Relaxed structures from a DFT study of ZrN (Fm-3m); under a constant hydrostatic pressure of 8 GPa, in shear on (110) along [1-10]

They can include metastable forms, forms that only their symmetry keeps from distorting, and reference structures, such as a clean host or a free molecule. Many lattices were held, and may come from another functional.

The crystal (ZrN), relaxed in r2SCAN with the lattice free, under a hydrostatic pressure of 8 GPa:
{"group": "Fm-3m", "cell": {"a": 4.542}, "sites": [["N", "4b", 0, 0, 0.5], ["Zr", "4a", 0, 0, 0]]}

The crystal (ZrN), relaxed in r2SCAN with its shear strain held at 1.4% and its other strains free, under a hydrostatic pressure of 8 GPa:
{"group": "C2/m", "cell": {"a": 4.511, "b": 4.542, "c": 3.212, "beta": 134.59}, "sites": [["N", "2b", 0, 0.5, 0], ["Zr", "2a", 0, 0, 0]]}

The crystal (ZrN), relaxed in r2SCAN with its shear strain held at 3.5% and its other strains free, under a hydrostatic pressure of 8 GPa:
{"group": "C2/m", "cell": {"a": 4.468, "b": 4.542, "c": 3.213, "beta": 133.93}, "sites": [["N", "2b", 0, 0.5, 0], ["Zr", "2a", 0, 0, 0]]}

The crystal (ZrN), relaxed in r2SCAN with its shear strain held at 7% and its other strains free, under a hydrostatic pressure of 8 GPa:
{"group": "C2/m", "cell": {"a": 4.406, "b": 4.539, "c": 3.214, "beta": 132.71}, "sites": [["N", "2b", 0, 0.5, 0], ["Zr", "2a", 0, 0, 0]]}

The crystal (ZrN), relaxed in r2SCAN with its shear strain held at 10.5% and its other strains free, under a hydrostatic pressure of 8 GPa:
{"group": "C2/m", "cell": {"a": 4.356, "b": 4.533, "c": 3.214, "beta": 131.34}, "sites": [["N", "2b", 0, 0.5, 0], ["Zr", "2a", 0, 0, 0]]}

The crystal (ZrN), relaxed in r2SCAN with its shear strain held at 14% and its other strains free, under a hydrostatic pressure of 8 GPa:
{"group": "C2/m", "cell": {"a": 4.317, "b": 4.525, "c": 3.208, "beta": 129.72}, "sites": [["N", "2b", 0, 0.5, 0], ["Zr", "2a", 0, 0, 0]]}

The crystal (ZrN), relaxed in r2SCAN with its shear strain held at 17.5% and its other strains free, under a hydrostatic pressure of 8 GPa:
{"group": "C2/m", "cell": {"a": 4.294, "b": 4.51, "c": 3.202, "beta": 127.94}, "sites": [["N", "2b", 0, 0.5, 0], ["Zr", "2a", 0, 0, 0]]}

The crystal (ZrN), relaxed in r2SCAN with its shear strain held at 24.5% and its other strains free, under a hydrostatic pressure of 8 GPa:
{"group": "C2/m", "cell": {"a": 4.273, "b": 4.476, "c": 3.2, "beta": 124.39}, "sites": [["N", "2b", 0, 0.5, 0], ["Zr", "2a", 0, 0, 0]]}

The crystal (ZrN), relaxed in r2SCAN with its shear strain held at 21% and its other strains free, under a hydrostatic pressure of 8 GPa:
{"group": "C2/m", "cell": {"a": 4.279, "b": 4.494, "c": 3.2, "beta": 126.17}, "sites": [["N", "2b", 0, 0.5, 0], ["Zr", "2a", 0, 0, 0]]}

The crystal (ZrN), relaxed in PBEsol with the lattice free, under a hydrostatic pressure of 8 GPa:
{"group": "Fm-3m", "cell": {"a": 4.511}, "sites": [["N", "4b", 0, 0, 0.5], ["Zr", "4a", 0, 0, 0]]}

The crystal (ZrN), relaxed in PBEsol with its shear strain held at 1.4% and its other strains free, under a hydrostatic pressure of 8 GPa:
{"group": "C2/m", "cell": {"a": 4.48, "b": 4.511, "c": 3.19, "beta": 134.59}, "sites": [["N", "2b", 0, 0.5, 0], ["Zr", "2a", 0, 0, 0]]}

The crystal (ZrN), relaxed in PBEsol with its shear strain held at 3.5% and its other strains free, under a hydrostatic pressure of 8 GPa:
{"group": "C2/m", "cell": {"a": 4.438, "b": 4.51, "c": 3.19, "beta": 133.93}, "sites": [["N", "2b", 0, 0.5, 0], ["Zr", "2a", 0, 0, 0]]}

The crystal (ZrN), relaxed in PBEsol with its shear strain held at 7% and its other strains free, under a hydrostatic pressure of 8 GPa:
{"group": "C2/m", "cell": {"a": 4.376, "b": 4.507, "c": 3.19, "beta": 132.68}, "sites": [["N", "2b", 0, 0.5, 0], ["Zr", "2a", 0, 0, 0]]}

The crystal (ZrN), relaxed in PBEsol with its shear strain held at 10.5% and its other strains free, under a hydrostatic pressure of 8 GPa:
{"group": "C2/m", "cell": {"a": 4.326, "b": 4.502, "c": 3.188, "beta": 131.27}, "sites": [["N", "2b", 0, 0.5, 0], ["Zr", "2a", 0, 0, 0]]}

The crystal (ZrN), relaxed in PBEsol with its shear strain held at 14% and its other strains free, under a hydrostatic pressure of 8 GPa:
{"group": "C2/m", "cell": {"a": 4.289, "b": 4.495, "c": 3.179, "beta": 129.58}, "sites": [["N", "2b", 0, 0.5, 0], ["Zr", "2a", 0, 0, 0]]}

The crystal (ZrN), relaxed in PBEsol with its shear strain held at 17.5% and its other strains free, under a hydrostatic pressure of 8 GPa:
{"group": "C2/m", "cell": {"a": 4.267, "b": 4.479, "c": 3.172, "beta": 127.77}, "sites": [["N", "2b", 0, 0.5, 0], ["Zr", "2a", 0, 0, 0]]}

The crystal (ZrN), relaxed in PBEsol with its shear strain held at 24.5% and its other strains free, under a hydrostatic pressure of 8 GPa:
{"group": "C2/m", "cell": {"a": 4.248, "b": 4.446, "c": 3.168, "beta": 124.17}, "sites": [["N", "2b", 0, 0.5, 0], ["Zr", "2a", 0, 0, 0]]}

The crystal (ZrN), relaxed in PBEsol with its shear strain held at 21% and its other strains free, under a hydrostatic pressure of 8 GPa:
{"group": "C2/m", "cell": {"a": 4.254, "b": 4.464, "c": 3.169, "beta": 125.97}, "sites": [["N", "2b", 0, 0.5, 0], ["Zr", "2a", 0, 0, 0]]}

The crystal (ZrN), relaxed in RPBE with the lattice free, under a hydrostatic pressure of 8 GPa:
{"group": "Fm-3m", "cell": {"a": 4.571}, "sites": [["N", "4b", 0, 0, 0.5], ["Zr", "4a", 0, 0, 0]]}

The crystal (ZrN), relaxed in RPBE with its shear strain held at 1.4% and its other strains free, under a hydrostatic pressure of 8 GPa:
{"group": "C2/m", "cell": {"a": 4.539, "b": 4.571, "c": 3.232, "beta": 134.59}, "sites": [["N", "2b", 0, 0.5, 0], ["Zr", "2a", 0, 0, 0]]}

The crystal (ZrN), relaxed in RPBE with its shear strain held at 3.5% and its other strains free, under a hydrostatic pressure of 8 GPa:
{"group": "C2/m", "cell": {"a": 4.496, "b": 4.57, "c": 3.233, "beta": 133.93}, "sites": [["N", "2b", 0, 0.5, 0], ["Zr", "2a", 0, 0, 0]]}

The crystal (ZrN), relaxed in RPBE with its shear strain held at 7% and its other strains free, under a hydrostatic pressure of 8 GPa:
{"group": "C2/m", "cell": {"a": 4.434, "b": 4.566, "c": 3.234, "beta": 132.72}, "sites": [["N", "2b", 0, 0.5, 0], ["Zr", "2a", 0, 0, 0]]}

The crystal (ZrN), relaxed in RPBE with its shear strain held at 10.5% and its other strains free, under a hydrostatic pressure of 8 GPa:
{"group": "C2/m", "cell": {"a": 4.384, "b": 4.561, "c": 3.235, "beta": 131.34}, "sites": [["N", "2b", 0, 0.5, 0], ["Zr", "2a", 0, 0, 0]]}

The crystal (ZrN), relaxed in RPBE with its shear strain held at 14% and its other strains free, under a hydrostatic pressure of 8 GPa:
{"group": "C2/m", "cell": {"a": 4.346, "b": 4.552, "c": 3.23, "beta": 129.72}, "sites": [["N", "2b", 0, 0.5, 0], ["Zr", "2a", 0, 0, 0]]}

The crystal (ZrN), relaxed in RPBE with its shear strain held at 17.5% and its other strains free, under a hydrostatic pressure of 8 GPa:
{"group": "C2/m", "cell": {"a": 4.325, "b": 4.536, "c": 3.227, "beta": 127.98}, "sites": [["N", "2b", 0, 0.5, 0], ["Zr", "2a", 0, 0, 0]]}

The crystal (ZrN), relaxed in RPBE with its shear strain held at 24.5% and its other strains free, under a hydrostatic pressure of 8 GPa:
{"group": "C2/m", "cell": {"a": 4.305, "b": 4.499, "c": 3.233, "beta": 124.55}, "sites": [["N", "2b", 0, 0.5, 0], ["Zr", "2a", 0, 0, 0]]}

The crystal (ZrN), relaxed in RPBE with its shear strain held at 21% and its other strains free, under a hydrostatic pressure of 8 GPa:
{"group": "C2/m", "cell": {"a": 4.311, "b": 4.518, "c": 3.229, "beta": 126.27}, "sites": [["N", "2b", 0, 0.5, 0], ["Zr", "2a", 0, 0, 0]]}
